DFT results

crystal, symmetry, method, longitudinal sound speed in the polycrystalline material [km s⁻¹], "speed of sound (shear waves, polycrystal) [km s⁻¹]", Debye characteristic temperature from elastic data [K]
Mg2Zn4S2Te3Se, C2, DFT-PBEsol, 4.249, 2.176, 247.6
monoclinic TiHfPb2O6, Cm, DFT-PBEsol, 4.585, 2.382, 329.5
HfAg3S4, P-43m, PET-OMat-S (machine-learned potential), 3.184, 1.983, 212.1
Zr3Hf2TiGe2Si, Amm2, DFT-PBEsol, 5.434, 3.132, 390.7
cubic V4SiS8, F-43m, PET-OMat-S (machine-learned potential), 5.816, 3.219, 414.8
orthorhombic AuAgSr2AsPO8, Amm2, DFT-HSE06, 4.753, 2.307, 314.6
cubic Ba3AsCl3, Pm-3m, PET-OMAD-S (machine-learned potential), 3.603, 1.994, 198.1
TiMnRhGe, F-43m, MACE-MPA-0 (machine-learned potential), 5.728, 3.052, 424.3